1. gas-phase ion-pair formation e⁻ + TeCl(NHtBu) → Te(NHtBu)⁺ + Cl⁻ + e⁻: B2GP-PLYP-D3(BJ)//ωB97X-D3(BJ) (remark: not checked against measurements; a ground state's spin is unsure) 0 K thermochemical threshold energy 6.62 eV
2. AlAs, Niᵢ, zero net charge: PBEsol (partly with r²SCAN force constants) + T-matrix (remark: not checked against measurements; rough, as an atom is too loosely held to be harmonic) lowest phonon scattering resonance frequency (sharp or broad) from phase-shift analysis 1.5 THz
3. reaction HCl* → Cl* + H* on Al-terminated γ-TiAl(110) precovered with 11.0 Cl per nm², A = 1.37 nm²: harmonic transition-state theory on RPBE//rev-vdW-DF2 (remark: the surface itself rearranges; the layer rearranges into a lower form than its reference; the layer has a lower arrangement that the search missed; counts from the reactant's rearranged layer; the top may be too high, as its layer is in a higher form than the reactant's; may include a further rebuilding of the surface; the layer is metastable) log10 k_fwd (s⁻¹) at 200 °C -21.8, log10 k_fwd (s⁻¹) at 300 °C -16.1, log10 k_fwd (s⁻¹) at 400 °C -12.0
4. ZnO, Se_{O}, M_tot = 1 μ_B at q = +1, M_tot = 0 μ_B at q = 0: HISS (remark: this method missed its lab check) transition level ε(+1/0) measured from the VBM 0.69 eV, transition level ε(+1/0) measured down from the CBM 2.77 eV
5. interstitial H in amorphous In-Hf oxide (In:Hf = 5:1): DD-PBE0 (remark: a learned potential made the glass; leaves out levels buried in the valence band) standard deviation among sites of the filled Kohn-Sham level of hydrogen, charge state -1 0.17 eV
6. the reaction CH3OH* → CH3O* + H* on Rh(211) precovered with 1.7 (Cp) per nm², 1.78 nm² cell: optB88-vdW//rev-vdW-DF2 (remark: the same calculation in rev-vdW-DF2 missed its lab check on clean surfaces' barriers; the search may have missed a lower arrangement of the layer; any barrier to entering the layer is left out) E_TS relative to the gas-phase reactant -0.14 eV
7. B on Si's site with added H near the interface of Si3N4 on Si(001), 3.8 Å into the Si from interface 1: HSE06 hybrid DFT (remark: one site in one model; shallow levels aren't counted) Fermi-level-independent charge state within the band gap of Si 0.00 e
8. amorphous InGaZnO4 (cooled at 3 K/ps), O atom (bonded to 1 In, 2 Ga and 1 Zn; 3.79 Å from the defect) at an O vacancy with one H 3.4 Å away (charge -1; as H on metal; the missing O was bonded to 2 Ga and 2 Zn; the metals nearest to the vacant site are Zn at 1.3 Å, Zn at 1.6 Å, Ga at 2.3 Å, In at 2.8 Å and Ga at 3.2 Å): LAK on r²SCAN geometries (remark: such values missed their lab check; a learned potential made the glass; it may ionize in a larger cell; metals trap two of the electrons, and in HSE06 such forms are almost never as stable as charge +1; the sign means little, as η is near 1) C_Q(¹⁷O) -2.87 MHz